## InAl4N2As3 (I-4m2, #119), on the lattice of GaAl4N2As3
WC results
density of electronic states g(E) within roughly 0.2 eV on either side of the Fermi level: 0.119 states/eV per atom